Computed values

hexagonal C1 Ga1 Nb1 Ti1 in #186 by PET-MAD-S 1.6 (machine-learned potential) → lowest q = 0 optical phonon frequency ν_opt (minus sign if imaginary) 88.53 cm^-1
triclinic H4 In1 S4 Tl3 in #1 by SOGGA (remark: doubtful: it includes the strain energy of another functional's geometry) → formation energy referenced to the P-1 phases of InHS and TlHS -5.650 meV/atom
tetragonal Hf1 Mo6 Nb1 in #123 by DFT (PBEsol) → volume per atom 16.0 A^3/atom
rhombohedral ordered NbAs0.5P0.5 in #160, lattice parameters set to Hf2AsP values by DFT (PBEsol) → electronic DOS in a window of about ±0.2 eV centered on the Fermi energy 0.878 states/eV per atom, average vF 4.066 10⁵ m/s, direction-averaged Drude plasma frequency 5.031 eV, in-plane Drude plasma frequency 4.654 eV, orientation-averaged ρλ product 9.284 10⁻¹⁶ Ω m², basal-plane ρλ 10.91 10⁻¹⁶ Ω m²
cubic Pd3 Pt1 Si8 in #221 by SevenNet-0 (machine-learned potential) → lowest q = 0 optical phonon frequency ν_opt (minus sign if imaginary) 56.34 cm^-1
hexagonal Ce1 H1 Te1 in #194 by DFT (PBEsol) → C13 38.65 GPa, C33 121.8 GPa, C44 57.89 GPa, highest spin magnetic moment among all atomic sites 0.830 μ_B, Poisson's ratio from the Hill-averaged bulk and shear moduli 0.200, polycrystalline P-wave velocity 4.275 km s⁻¹
triclinic ordered Ga2Te1.5Se1.5 in #1 by r2SCAN meta-GGA → hole eff. mass (directional harmonic avg.) 0.380 m_e, ω_max(Γ) of the simulation cell 272.2 cm^-1, formation energy referenced to the Cc phases of Ga2Se3 and Ga2Te3 6.356 meV/atom
In4GaP3Sb2 in R3m by r2SCAN meta-GGA → cell parameter a 4.293 angstrom, unit cell dimension c 53.11 angstrom, calculated density 5.085 g cm⁻³, ⟨dNN⟩ 2.588 angstrom, minimum distance from Sb to its nearest neighbors 2.649 angstrom, distance from antimony to the furthest atom in its first coordination sphere 2.821 angstrom